Calculated properties

trigonal Fe3Co2Ni [P-3m1] by WC => net magnetic moment μ 2.1 μB per atom
orthorhombic YIrGe2 [Cmcm], pressurized to 6 GPa by DFT-r2SCAN => D(E) averaged from about 0.2 eV below to about 0.2 eV above EF 0.383 states/eV per atom
tetragonal NaHSe [P4/nmm] by BEEF-vdW (remark: doubtful: it relaxed to a cell whose proportions differ from the given one's by over 8%) => lowest optical-branch frequency at the BZ center (negative for an imaginary mode) 74.83 cm⁻¹, optical reflectivity at a wavelength of 589 nm 9.718 %, real part of the complex refractive index at 589 nm 1.906, extinction coefficient at 589 nm 0.000, real part of the complex refractive index at 193 nm 1.725, extinction coefficient at 193 nm 0.640
Zn5Ir6Al [Immm], -2% uniaxial strain along [100] by SevenNet-0 (machine-learned potential) => atomic volume 14 Å³/atom